r2SCAN+rVV10 run on triclinic C10H11AuIN3 in P-1, triclinic finished: average atomic basin volume of gold from Bader analysis = 29.0 Å^3, average atomic basin volume of carbon from Bader analysis = 10.0 Å^3, average atomic basin volume of nitrogen from Bader analysis = 12.6 Å^3, average atomic basin volume of hydrogen from Bader analysis = 6.5 Å^3, average atomic basin volume of iodine from Bader analysis = 46.4 Å^3
r2SCAN run on monoclinic TiAcO3Cl in C2/m, monoclinic finished: average atomic basin volume of actinium from Bader analysis = 22.6 Å^3, average atomic basin volume of titanium from Bader analysis = 7.2 Å^3, average atomic basin volume of oxygen from Bader analysis = 14.9 Å^3, average atomic basin volume of chlorine from Bader analysis = 31.1 Å^3
r2SCAN run on tetragonal Ni4MgLa2Sb3 in P-4m2, tetragonal finished: average atomic basin volume of lanthanum from Bader analysis = 22.2 Å^3, average atomic basin volume of magnesium from Bader analysis = 6.8 Å^3, average atomic basin volume of nickel from Bader analysis = 17.6 Å^3, average atomic basin volume of antimony from Bader analysis = 25.5 Å^3
r2SCAN run on monoclinic Ga3Ag3Y in P21/m, monoclinic finished: average atomic basin volume of yttrium from Bader analysis = 16.3 Å^3, average atomic basin volume of silver from Bader analysis = 19.4 Å^3, average atomic basin volume of gallium from Bader analysis = 18.4 Å^3
r2SCAN run on tetragonal Fe3Mn in I4/mmm, tetragonal finished: average atomic basin volume of manganese from Bader analysis = 12.0 Å^3, average atomic basin volume of iron from Bader analysis = 12.8 Å^3
r2SCAN run on orthorhombic In8Ag3Y3 in Immm, orthorhombic finished: average atomic basin volume of yttrium from Bader analysis = 18.4 Å^3, average atomic basin volume of silver from Bader analysis = 20.8 Å^3, average atomic basin volume of indium from Bader analysis = 26.3 Å^3
r2SCAN run on tetragonal Ru5MnSc2Si2 in P4/mbm, tetragonal finished: average atomic basin volume of scandium from Bader analysis = 10.3 Å^3, average atomic basin volume of manganese from Bader analysis = 11.2 Å^3, average atomic basin volume of ruthenium from Bader analysis = 19.2 Å^3, average atomic basin volume of silicon from Bader analysis = 10.1 Å^3
r2SCAN run on monoclinic Al3GaPd2Sc2 in Cm, monoclinic finished: average atomic basin volume of scandium from Bader analysis = 11.8 Å^3, average atomic basin volume of palladium from Bader analysis = 28.6 Å^3, average atomic basin volume of gallium from Bader analysis = 19.6 Å^3, average atomic basin volume of aluminum from Bader analysis = 12.2 Å^3